First-principles data

Calculations on the Li(W) defect in hexagonal WAl5 in P6_322, #182 (1 in 8) with hybrid DFT (HSE06) yield a density of states N(E) averaged over approximately EF ± 0.4 eV of 0.194 states/eV per atom.

With MACE-MPA-0+D3(BJ) (machine-learned potential), we obtain for the (11-20) surface of Ba2AuN in R-3m (18.0 Å film) an E_surf of 0.6 J/m².

With hybrid DFT (HSE06), we obtain for the (100) surface of Ba4SbTe2Cl in I4/mmm (3.4 Å film) an electron affinity (EA) of 2.0 eV.

With hybrid DFT (HSE06), we obtain for the (0 1 0) face of monoclinic Cu2SiTe3 in Cc, #9 (18.7 Å film) an electron affinity (EA) of 4.9 eV.

Calculations on the Ba(Sr) defect in monoclinic SrSnS2 in Cm, #8 (25% Ba) with DFT (r2SCAN) yield a computed largest spacing between adjacent energy levels near the Fermi level of 0.828 eV and a computed occupied-unoccupied gap of 0.828 eV.

Calculations on the (001) surface of InGaTe3 in P21/c (16.6 Å film) with hybrid DFT (HSE06) yield an ionization potential of 5.6 eV.

With r2SCAN+rVV10, we obtain for the neutral Va(Rb) defect in monoclinic CsRbK2Cl4 in P2/m, #10 (32-atom cell, from the pure elements) (remark: doubtful: it includes the strain energy of another functional's geometry) a formation energy of 5.8 eV.

With r2SCAN0, we obtain for the Ge(Bi) defect in trigonal Sr3Bi2 in P-3m1, #164 (1 in 12) (remark: doubtful) a computed largest spacing between adjacent energy levels near the Fermi level of 1.114 eV.

With DFT (r2SCAN), we obtain for the neutral Rh(W) defect (site 1 of 2) in orthorhombic WIrRh2 in Amm2, #38 (32-atom cell) a density of states N(E) averaged over approximately EF ± 0.4 eV of 0.793 states/eV per atom.

Calculations on the (11-20) face of rhombohedral Hf3ZrC2N2 in R3m, #160 (8.1 Å film) with hybrid DFT (HSE06) yield a density of states N(E) averaged over approximately EF ± 0.2 eV of 0.251 states/eV per atom.

With r2SCAN+SOC, we obtain for the neutral Va(Y) defect (12-fold site) in monoclinic Y4RuIr in C2/c, #15 (24-atom cell, from the pure elements) (remark: doubtful: it includes the strain energy of another functional's geometry) a formation energy of 2.4 eV.

With MACE-MPA-0 (machine-learned potential), we obtain for the Pb(Au) defect (site 2 of 2) in orthorhombic Tl2Au4S3 in Pmmn, #59 (1 in 16) an energy of substitution of 0.2 eV.

With HSE12, we obtain for the neutral P(As) defect (site 4 of 5) in monoclinic In3Al4P2As5 in Cm, #8 (42-atom cell) a computed largest spacing between adjacent energy levels near the Fermi level of 2.323 eV and a computed occupied-unoccupied gap of 2.323 eV.

With DFT-LDA, we obtain for Sr2CaMgCu4P4 in C2/m (remark: doubtful: it includes the strain energy of another functional's geometry) an enthalpy of mixing ΔH_mix from the P-3m1 end members SrCaCu2P2 and SrMgCu2P2 of 16.01 meV atom⁻¹.

Calculations on tetragonal SnAs in I4mm, #107 with r2SCAN+rVV10 yield a computed band-gap energy of 0.0 eV.

With EAM (force field), we obtain for hexagonal Pd3Cu in P6_3/mmc, #194 (remark: without LO-TO splitting) a highest phonon wavenumber at q = 0 (without LO–TO splitting) of 220 1/cm.